{"formula": "tetragonal V4MoRh5", "sg": "P4/mmm", "case": "Ti_V center (site 1 of 2), 25% Ti", "xc": "DFT (r2SCAN)", "a-axis length [Å]": 2.749, "unit-cell parameter c [Å]": 18.35, "average nearest-neighbor distance at the 12-coordinate dopant site [Å]": 2.719, "volumetric strain based on volume per atom [%]": 1.855}
{"formula": "AgSnCl3", "sg": "R-3", "xc": "DFT (PBEsol)", "average electron effective mass [m0]": 0.61}
{"formula": "LaY5Al4", "sg": "P4/mmm", "xc": "EV93", "electronic density of states near the Fermi level (within about 0.4 eV) [states/eV per atom]": 0.701}
{"formula": "orthorhombic Ba2Rh5Ge4", "sg": "Fmmm", "case": "neutral V_Rh center (site 1 of 3), 33-atom cell", "xc": "DFT (r2SCAN)", "mean radial displacement of the defect's first coordination shell (positive outward) [Å]": -0.077, "maximum host-atom displacement Δr_max [Å]": 0.333}
{"formula": "rhombohedral Ta5Mo2(0001) surface", "sg": "R-3m", "case": "6.5 Å film", "xc": "r2SCAN+SOC", "work function Φ [eV]": 3.6}
{"formula": "La4FeCuCo2Ge8", "sg": "Cm", "xc": "hybrid DFT (HSE06)", "cell volume per atom [A^3/atom]": 19}
{"formula": "tetragonal ReOCl4", "sg": "I4", "xc": "PBEsol+SOC", "remark": "doubtful: the moment doesn't fit the electron count, so bands are partly filled on this k-mesh", "highest spin magnetic moment among all atomic sites [μ_B]": 0.640, "largest absolute orbital contribution to an atom's magnetic moment [μ_B]": 0.049}
{"formula": "trigonal PtCu2(10-10) surface", "sg": "P-3m1", "case": "9.2 Å film", "xc": "TM", "work function Φ [eV]": 5.0}
{"formula": "tetragonal TaCo3(100) surface", "sg": "I4/mmm", "case": "5.4 Å film", "xc": "DFT (r2SCAN)", "surface energy γ [J/m2]": 2.8}
{"formula": "triclinic Rb4Fe2S5", "sg": "P-1", "xc": "hybrid DFT (HSE06)", "remark": "not the ground state", "electronic density of states near the Fermi level (within about 0.4 eV) [states/eV per atom]": 0.138, "DOS spin polarization near EF [%]": 94.78, "highest spin magnetic moment among all atomic sites [μ_B]": 3.554}
{"formula": "tetragonal Hf2Au3(100) surface", "sg": "P4/nmm", "case": "7.0 Å film", "xc": "DFT (r2SCAN)", "mean nearest-neighbour distance [Å]": 2.766, "film thickness (nucleus to nucleus) [Å]": 5.308, "min. internuclear distance [Å]": 2.743}
{"formula": "tetragonal Ti3Co4Al", "sg": "P4/mmm", "case": "Ga_Al center, 1 in 4", "xc": "DFT (r2SCAN)", "a-axis length [Å]": 4.175, "unit-cell parameter c [Å]": 5.898, "average nearest-neighbor distance at the 8-coordinate dopant site [Å]": 2.576, "volumetric strain based on volume per atom [%]": -0.042}
{"formula": "tetragonal Sr3Ti2O6", "sg": "I4/mmm", "xc": "DFT (r2SCAN)", "formation energy [eV atom⁻¹]": -3.2}
{"formula": "orthorhombic Pd8GaGe2(001) surface", "sg": "Immm", "case": "11.6 Å film", "xc": "hybrid DFT (HSE06)", "work function Φ [eV]": 4.8}
{"formula": "tetragonal BaMgAu2Zn", "sg": "I-4m2", "xc": "DFT (r2SCAN)", "formation energy [eV atom⁻¹]": -0.6}
{"formula": "monoclinic LaNb2O6(110) surface", "sg": "C2/m", "case": "3.7 Å film", "xc": "hybrid DFT (HSE06)", "calculated band-gap energy [eV]": 0.0}
{"formula": "tetragonal Ga2Al", "sg": "P4/mmm", "case": "neutral Ga_Al center, 54-atom cell", "xc": "HISS", "electronic density of states near the Fermi level (within about 0.4 eV) [states/eV per atom]": 0.327}
{"formula": "YPb3", "sg": "Pm-3m", "xc": "DFT (r2SCAN)", "remark": "doubtful", "electronic density of states near the Fermi level (within about 0.4 eV) [states/eV per atom]": 0.488}
{"formula": "Ir7Pt", "sg": "Fm-3m", "case": "neutral O interstitial, 32-atom cell", "xc": "DFT (r2SCAN)", "electronic density of states near the Fermi level (within about 0.4 eV) [states/eV per atom]": 1.001}
{"formula": "cubic Ir6Al2B(111) surface", "sg": "Fm-3m", "case": "13.6 Å film", "xc": "DFT (PBEsol)", "surface energy γ [J/m2]": 2.5}
{"formula": "orthorhombic VCr2Pt8(001) surface", "sg": "Immm", "case": "5.8 Å film", "xc": "hybrid DFT (HSE06)", "calculated band-gap energy [eV]": 0.0}
{"formula": "tetragonal SrMgAu5(100) surface", "sg": "I-4m2", "case": "3.6 Å film", "xc": "r2SCAN+SOC", "remark": "doubtful", "electronic density of states near the Fermi level (within about 0.2 eV) [states/eV per atom]": 0.382}
{"formula": "rhombohedral AgZn2Ga(11-20) surface", "sg": "R3m", "case": "8.7 Å film", "xc": "DFT (r2SCAN)", "remark": "doubtful: it includes the strain energy of another functional's geometry", "surface energy γ [J/m2]": 0.7}
{"formula": "tetragonal Fe5Si", "sg": "P4/mmm", "case": "As_Si center, 1 in 4", "xc": "DFT (PBEsol)", "a-axis length [Å]": 2.809, "unit-cell parameter c [Å]": 8.230, "average nearest-neighbor distance at the 8-coordinate dopant site [Å]": 2.397, "volumetric strain based on volume per atom [%]": 1.315}
{"formula": "tetragonal Mg2LaSnGe", "sg": "I4mm", "xc": "DFT (PBEsol)", "electronic density of states near the Fermi level (within about 0.2 eV) [states/eV per atom]": 0.469, "polycrystalline shear modulus in the Voigt-Reuss-Hill approximation [GPa]": 26.40, "modulus of elasticity (Hill average) [GPa]": 68.80, "elastic constant C11 [GPa]": 93.15, "elastic constant C12 [GPa]": 41.83, "elastic constant C13 [GPa]": 40.98}
{"formula": "trigonal MgCdZn2Te4(11-20) surface", "sg": "P3m1", "case": "6.6 Å film", "xc": "r2SCAN+rVV10", "VBM depth below vacuum [eV]": 5.8}
{"formula": "LaScPd2Ga2", "case": "(10-10) slab, about 12 Å thick, with Al for the outermost Ga", "xc": "HISS", "electronic density of states near the Fermi level (within about 0.2 eV) [states/eV per atom]": 0.497}
{"formula": "wurtzite-derived BeSiN2", "case": "B_Be center, 1 in 8", "xc": "DFT (r2SCAN)", "a-axis length [Å]": 4.938, "lattice constant b [Å]": 5.699, "unit-cell parameter c [Å]": 4.682, "average nearest-neighbor distance at the 4-coordinate dopant site [Å]": 1.628, "volumetric strain based on volume per atom [%]": -1.201}
{"formula": "H3CuZnO3Cl", "sg": "P21/m", "xc": "PBEsol+SOC", "highest spin magnetic moment among all atomic sites [μ_B]": 0.606, "largest absolute orbital contribution to an atom's magnetic moment [μ_B]": 0.053}
{"formula": "orthorhombic NiPd4Ag3", "sg": "Fmmm", "xc": "DFT (PBEsol)", "crystallographic density Dx [g/cm³]": 11.33, "mean nearest-neighbour distance [Å]": 2.695, "a-axis length [Å]": 5.498, "lattice constant b [Å]": 7.825, "unit-cell parameter c [Å]": 11.01, "average nearest-neighbor distance around Pd (CN = 12) [Å]": 2.756}
{"formula": "orthorhombic AlGaBi2O8", "sg": "Immm", "xc": "hybrid DFT (HSE06)", "average electron effective mass [m0]": 0.18}
{"formula": "Rb2ThSnS4", "sg": "P2/m", "case": "neutral S vacancy (next to 2 Sn and 1 Th), 32-atom cell", "xc": "HISS", "remark": "doubtful", "calculated maximum bandgap in the neighbourhood of the Fermi energy [eV]": 1.046}